Ta2Ir2GaSb in I-42d, at 600 K; r2SCAN; cubic anharmonic force as a percentage of the harmonic force at classical thermal displacements: 17; Γ_4ph as a percentage of Γ_total for heat-carrying phonons: 7; percentage contribution of tunneling to thermal conductivity: 3
CaPdTe in P6₃/mmc, electrons in the conduction band; HSE06+SOC; thermoelectric power at room temperature and a carrier density of 1e+18 cm⁻³: -194 μV K⁻¹; thermoelectric power at room temperature and a carrier density of 1e+19 cm⁻³: -71 μV K⁻¹; thermoelectric power at room temperature and a carrier density of 1e+20 cm⁻³: -62 μV K⁻¹; thermoelectric power at room temperature and a carrier density of 1e+21 cm⁻³: -83 μV K⁻¹